Simulation summary

formula, symmetry, system, functional, remark, result
CdS, No. 186, "(11-20) IDB*, image separation of 30 Å", r²SCAN, not checked against measurements; a shift away from the gap comes only from the repetition, calculated bandgap narrowing -0.011 eV; ΔEv relative to the perfect crystal 0.009 eV; conduction band offset relative to the perfect crystal (positive upward) 0.020 eV
BeO, P63mc, "inversion domain boundary of the type IDB* on (10-10), under 3% compressive strain along the plane's normal, counting the work against that constant stress, repeated every 30 Å", r²SCAN, not checked against measurements; a shift away from the gap comes only from the repetition, calculated bandgap narrowing 0.001 eV; ΔEv relative to the perfect crystal -0.006 eV; conduction band offset relative to the perfect crystal (positive upward) -0.006 eV
AlN, No. 186, "extrinsic stacking fault (ESF) on (0001), image separation of 52 Å", HSE06 on r²SCAN geometries, -, calculated bandgap narrowing 0.867 eV; ΔEv relative to the perfect crystal 0.114 eV; conduction band offset relative to the perfect crystal (positive upward) -0.753 eV; calculated bandgap of the fault-free crystal 5.596 eV
BN, No. 216, "intrinsic stacking fault (ISF) on (111), in-plane biaxial strain of +2% (positive = tensile), periodic array with 48 Å spacing", r²SCAN, not checked against measurements; a shift away from the gap comes only from the repetition, calculated bandgap narrowing -0.038 eV; ΔEv relative to the perfect crystal -0.006 eV; conduction band offset relative to the perfect crystal (positive upward) 0.032 eV
ZnO, P63mc, "I2 stacking fault on (0001), under 3% tensile strain along the plane's normal, counting the work against that constant stress, repeated every 48 Å", HSE06 on r²SCAN geometries, not checked against measurements, calculated bandgap narrowing 0.042 eV; ΔEv relative to the perfect crystal 0.022 eV; conduction band offset relative to the perfect crystal (positive upward) -0.019 eV; calculated bandgap of the fault-free crystal 2.428 eV
CdSe, No. 186, "twin-like I3 (T2) stacking fault on (0001) planes, image separation of 57 Å", TASK on r²SCAN geometries, not checked against measurements, calculated bandgap narrowing 0.019 eV; ΔEv relative to the perfect crystal 0.005 eV; conduction band offset relative to the perfect crystal (positive upward) -0.014 eV
Ge, No. 227, "intrinsic stacking fault (ISF) on (111), compressed by 3% perpendicular to the plane, with the work term for that constant stress included, periodic images 45 Å apart", TASK on r²SCAN geometries, not checked against measurements; a shift away from the gap comes only from the repetition, calculated bandgap narrowing 0.088 eV; ΔEv relative to the perfect crystal -0.033 eV; conduction band offset relative to the perfect crystal (positive upward) -0.121 eV
InN, No. 186, "growth-type intrinsic stacking fault (I1) on (0001), 2% in-plane biaxial compression, periodic images 49 Å apart", TASK on r²SCAN geometries, not checked against measurements, calculated bandgap narrowing 0.022 eV; ΔEv relative to the perfect crystal 0.010 eV; conduction band offset relative to the perfect crystal (positive upward) -0.013 eV
GaN, F-43m, "twin lamella three spacings thick on (111), both faces together, repeated every 55 Å", TASK on r²SCAN geometries, not checked against measurements; a shift away from the gap comes only from the repetition, calculated bandgap narrowing 0.027 eV; ΔEv relative to the perfect crystal 0.037 eV; conduction band offset relative to the perfect crystal (positive upward) 0.010 eV
ZnS, No. 216, "(111) CTB, rotation-type twin, compressed by 3% perpendicular to the fault plane, constant-stress enthalpy including the work term, boundary-to-boundary separation 36 Å", r²SCAN, not checked against measurements; a shift away from the gap comes only from the repetition, calculated bandgap narrowing -0.016 eV; ΔEv relative to the perfect crystal -0.006 eV; conduction band offset relative to the perfect crystal (positive upward) 0.010 eV
InP, No. 216, "(111) CTB, twinned by rotation, not reflection, both in-plane axes shortened by 2%, boundary recurring every 34 Å", HSE06 on r²SCAN geometries, not checked against measurements; a shift away from the gap comes only from the repetition, calculated bandgap narrowing -0.003 eV; ΔEv relative to the perfect crystal 0.005 eV; conduction band offset relative to the perfect crystal (positive upward) 0.008 eV
SiC, No. 186, "stacking fault with Zhdanov notation (2,3) on (0001), polytype 6H, Zhdanov numbers along the outward normal of the Si face, one fault per 43 Å", r²SCAN, not checked against measurements, calculated bandgap narrowing 0.027 eV; ΔEv relative to the perfect crystal 0.004 eV; conduction band offset relative to the perfect crystal (positive upward) -0.023 eV
GaP, No. 216, "(110) APB with an in-plane rigid-body translation, translation state displaced in-plane from the ideal structure, recurring with a period of 29 Å", r²SCAN, not checked against measurements, calculated bandgap narrowing 0.336 eV; ΔEv relative to the perfect crystal 0.169 eV; conduction band offset relative to the perfect crystal (positive upward) -0.167 eV
BAs, F-43m, "intrinsic stacking fault on (111), repeated every 47 Å", HSE06 on r²SCAN geometries, a shift away from the gap comes only from the repetition, calculated bandgap narrowing 0.016 eV; ΔEv relative to the perfect crystal 0.047 eV; conduction band offset relative to the perfect crystal (positive upward) 0.031 eV
CdTe, No. 216, "twin lamella with a thickness of 3d (d = interplanar spacing) on (111), both interfaces combined, period 57 Å", TASK on r²SCAN geometries, not checked against measurements; a shift away from the gap comes only from the repetition, calculated bandgap narrowing -0.005 eV; ΔEv relative to the perfect crystal 0.003 eV; conduction band offset relative to the perfect crystal (positive upward) 0.008 eV
ZnSe, F-43m, "intrinsic stacking fault on (111), under 2% tensile biaxial strain in the plane, repeated every 45 Å", r²SCAN, not checked against measurements; a shift away from the gap comes only from the repetition, calculated bandgap narrowing -0.018 eV; ΔEv relative to the perfect crystal -0.008 eV; conduction band offset relative to the perfect crystal (positive upward) 0.011 eV
InAs, No. 186, "I2 stacking fault on (0001), image separation of 50 Å", HSE06 on r²SCAN geometries, a shift away from the gap comes only from the repetition, calculated bandgap narrowing 0.007 eV; ΔEv relative to the perfect crystal -0.005 eV; conduction band offset relative to the perfect crystal (positive upward) -0.013 eV
Si, No. 194, "embedded four-layer slab with cubic stacking on (0001), both interfaces combined, period 57 Å", r²SCAN, not checked against measurements; a shift away from the gap comes only from the repetition, calculated bandgap narrowing -0.025 eV; ΔEv relative to the perfect crystal -0.022 eV; conduction band offset relative to the perfect crystal (positive upward) 0.003 eV
GaAs, F-43m, "intrinsic stacking fault on (111), under 2% compressive biaxial strain in the plane, repeated every 46 Å", TASK on r²SCAN geometries, not checked against measurements; a shift away from the gap comes only from the repetition, calculated bandgap narrowing 0.012 eV; ΔEv relative to the perfect crystal 0.018 eV; conduction band offset relative to the perfect crystal (positive upward) 0.007 eV
C, Fd-3m, "coherent twin boundary on (111), under 3% compressive strain along the plane's normal, counting the work against that constant stress, repeated every 36 Å", r²SCAN, not checked against measurements; a shift away from the gap comes only from the repetition, calculated bandgap narrowing -0.047 eV; ΔEv relative to the perfect crystal -0.016 eV; conduction band offset relative to the perfect crystal (positive upward) 0.031 eV
AlSb, F-43m, "extrinsic stacking fault on (111), repeated every 46 Å", TASK on r²SCAN geometries, not checked against measurements; a shift away from the gap comes only from the repetition, calculated bandgap narrowing 0.005 eV; ΔEv relative to the perfect crystal 0.021 eV; conduction band offset relative to the perfect crystal (positive upward) 0.016 eV
AlAs, No. 216, "(111) CTB, twinned by rotation, not reflection, boundary recurring every 36 Å", r²SCAN, not checked against measurements; a shift away from the gap comes only from the repetition, calculated bandgap narrowing -0.037 eV; ΔEv relative to the perfect crystal 0.011 eV; conduction band offset relative to the perfect crystal (positive upward) 0.048 eV